Computed values

Formula, Symmetry, System, Method, Remark, Result
alpha-aluminum(III) oxide, R-3c, "sodium-on-aluminum substitution, total magnetization (μB): 1 for q = -1, 0 for q = -2", r²SCAN + one-dimensional multiphonon theory with HSE06 coupling, "less sure for a partly filled level; from an extrapolated curve; near or past the s-wave limit, so it only shows fast capture; such values missed their lab check badly, and real capture can be far faster", direct multiphonon capture cross-section at 300 K (hole capture at charge -2) 6.3e-14 cm²
β-gallium sesquioxide, -, "vacancy–aluminum complex (V_O–Al_Ga), Ga site with 6 O neighbours at a mean 2.00 Å and O site with 3 Ga neighbours at a mean 1.87 Å, magnetic moment 1 μ_B at q = +1 and 0 μ_B at q = 0, metastable configuration at q = +1", DD-r²SCAN + one-dimensional multiphonon theory with HSE06 coupling, "one charge is never the lowest (negative U); the pair isn't bound at some charges; from an extrapolated curve; such values missed their lab check badly, and real capture can be far faster", direct multiphonon capture cross-section at 300 K (electron capture at charge +1) 1.1e-15 cm²
GaN (gallium mononitride), -, "vacancy–germanium complex (V_Ga–Ge_Ga), total magnetization (μB): 2 for q = 0, 1 for q = -1", DD-r²SCAN + one-dimensional multiphonon theory with HSE06 coupling, "the carrier changes its orbital on the way; from an extrapolated curve; such values missed their lab check badly, and real capture can be far faster", direct multiphonon capture cross-section at 300 K (electron capture at charge 0) 9.8e-23 cm²
tetragonal strontium titanium trioxide, I4/mcm, "vanadium-on-titanium substitution, total magnetization (μB): 0 for q = +1, 1 for q = 0", DD-r²SCAN + one-dimensional multiphonon theory with HSE06 coupling, "depends on the cell's size; may include a distortion of the host itself; from an extrapolated curve; such values missed their lab check badly, and real capture can be far faster", direct multiphonon capture cross-section at 300 K (electron capture at charge +1) 8.6e-15 cm²
4H-carborundum, -, "vacancy–boron complex (V_Si–B_C), hk configuration, Si(h) and C(k) sites, total magnetic moment 2 μ_B for q = -1 and 1 μ_B for q = -2", HISS + one-dimensional multiphonon theory with HSE06 coupling, "the same atoms are lower as another defect; from an extrapolated curve; such values missed their lab check badly, and real capture can be far faster", direct multiphonon capture cross-section at 300 K (electron capture at charge -1) 1.2e-18 cm²
argutite (germanium(IV) oxide), -, "manganese-on-germanium substitution, total magnetization (μB): 3 for q = 0, 4 for q = -1", HSE06 + one-dimensional multiphonon theory, "a lower electronic state was found; such values missed their lab check badly, and real capture can be far faster", direct multiphonon capture cross-section at 300 K (electron capture at charge 0) 6.6e-16 cm²; direct multiphonon capture cross-section at 150 K (electron capture at charge 0) 9.7e-16 cm²; direct multiphonon capture cross-section at 450 K (electron capture at charge 0) 5.1e-16 cm²; direct multiphonon capture coefficient at 300 K (electron capture at charge 0) 1.5e-08 cm³/s; activation energy of the capture cross-section near 300 K (electron capture at charge 0) -0.02 eV
rutile TiO2, P42/mnm, "Ga on Ti's site, net spin 2 μB at charge +1 and 1 μB at charge 0", HSE06 + one-dimensional multiphonon theory, "depends on the cell's size; the host also self-traps holes; from an extrapolated curve; such values missed their lab check badly, and real capture can be far faster", direct multiphonon capture cross-section at 300 K (hole capture at charge 0) 7.2e-17 cm²; direct multiphonon capture cross-section at 150 K (hole capture at charge 0) 2.4e-18 cm²; direct multiphonon capture cross-section at 450 K (hole capture at charge 0) 3.2e-16 cm²; direct multiphonon capture coefficient at 300 K (hole capture at charge 0) 5.2e-10 cm³/s; activation energy of the capture cross-section near 300 K (hole capture at charge 0) 0.11 eV
AlN (aluminium nitride), -, "oxygen-on-nitrogen substitution, total magnetization (μB): 1 for q = 0, 0 for q = -1", HSE06 + one-dimensional multiphonon theory, "one charge is never the lowest (negative U); one vibration describes it poorly; such values missed their lab check badly, and real capture can be far faster", direct multiphonon capture cross-section at 300 K (electron capture at charge 0) 1.9e-16 cm²; direct multiphonon capture cross-section at 150 K (electron capture at charge 0) 3.7e-18 cm²; direct multiphonon capture cross-section at 450 K (electron capture at charge 0) 9.6e-16 cm²; direct multiphonon capture coefficient at 300 K (electron capture at charge 0) 4.1e-09 cm³/s; activation energy of the capture cross-section near 300 K (electron capture at charge 0) 0.12 eV
alpha-quartz silicon(IV) oxide, P3221, "carbon–aluminum complex (C_Si–Al_Si), total magnetization (μB): 2 for q = +1, 1 for q = 0", HISS + one-dimensional multiphonon theory with HSE06 coupling, "the carrier changes its orbital on the way; from an extrapolated curve; near or past the s-wave limit, so it only shows fast capture; such values missed their lab check badly, and real capture can be far faster", direct multiphonon capture cross-section at 300 K (hole capture at charge 0) 1.7e-14 cm²
Si (elemental silicon), -, "carbon–tellurium complex (C_i–Te_Si), total magnetization (μB): 0 for q = +2, 1 for q = +1", HSE06 + one-dimensional multiphonon theory, "the carrier changes its orbital on the way; such values missed their lab check badly, and real capture can be far faster", direct multiphonon capture cross-section at 300 K (hole capture at charge +1) 7.9e-20 cm²; direct multiphonon capture cross-section at 150 K (hole capture at charge +1) 8.4e-24 cm²; direct multiphonon capture cross-section at 450 K (hole capture at charge +1) 1.8e-18 cm²; direct multiphonon capture coefficient at 300 K (hole capture at charge +1) 1.2e-12 cm³/s; activation energy of the capture cross-section near 300 K (hole capture at charge +1) 0.24 eV
monoclinic HfO2, P21/c, "C on O's site next to Sn on Hf's site, on the O site with 3 Hf neighbours at a mean 2.08 Å, net spin 1 μB at charge +1 and 2 μB at charge 0", HSE06 + one-dimensional multiphonon theory, "one charge is never the lowest (negative U); the spin is unsure; one vibration describes it poorly; from an extrapolated curve; other routes probably dominate; such values missed their lab check badly, and real capture can be far faster", direct multiphonon capture cross-section at 300 K (electron capture at charge +1) 2.2e-20 cm²; direct multiphonon capture cross-section at 150 K (electron capture at charge +1) 1.7e-23 cm²; direct multiphonon capture cross-section at 450 K (electron capture at charge +1) 1.1e-18 cm²; direct multiphonon capture coefficient at 300 K (electron capture at charge +1) 2.1e-13 cm³/s; activation energy of the capture cross-section near 300 K (electron capture at charge +1) 0.28 eV
Ge (germanium), -, "indium–indium complex (In_Ge–In_Ge), total magnetization (μB): 0 for q = 0, 1 for q = -1", DD-r²SCAN + one-dimensional multiphonon theory with HSE06 coupling, "the pair isn't bound at some charges; from an extrapolated curve; other routes probably dominate; such values missed their lab check badly, and real capture can be far faster", direct multiphonon capture cross-section at 300 K (electron capture at charge 0) 5.6e-18 cm²
InGaZnO4 (indium gallium zinc oxide), P2/m, "vacancy–hafnium complex (V_Ga–Hf_In), ordered cation arrangement, at the In site with 6 O nearest neighbours, mean distance 2.19 Å, net magnetization 1 μB in charge state -1 and 0 μB in charge state -2", DD-r²SCAN + one-dimensional multiphonon theory with HSE06 coupling, "depends on where the coupling is taken; such values missed their lab check badly, and real capture can be far faster", direct multiphonon capture cross-section at 300 K (electron capture at charge -1) 8.2e-18 cm²
hafnon (hafnium(IV) silicate), -, "cobalt-on-hafnium substitution, total magnetization (μB): 5 for q = 0, 4 for q = -1", HISS + one-dimensional multiphonon theory with HSE06 coupling, "the carrier moves to other atoms on the way, and a lower barrier may exist; near or past the s-wave limit, so it only shows fast capture; such values missed their lab check badly, and real capture can be far faster", direct multiphonon capture cross-section at 300 K (hole capture at charge -1) 2.7e-14 cm²
C (carbon), Fd-3m, "beryllium–vacancy pair (V_C–Be_C), total magnetization (μB): 1 for q = +1, 0 for q = 0", HISS + one-dimensional multiphonon theory with HSE06 coupling, "such values missed their lab check badly, and real capture can be far faster", direct multiphonon capture cross-section at 300 K (hole capture at charge 0) 9.8e-17 cm²
InP (indium monophosphide), -, "niobium-on-indium substitution, total magnetization (μB): 0 for q = +2, 1 for q = +1", HISS + one-dimensional multiphonon theory with HSE06 coupling, "other routes probably dominate; such values missed their lab check badly, and real capture can be far faster", direct multiphonon capture cross-section at 300 K (hole capture at charge +1) 6.1e-20 cm²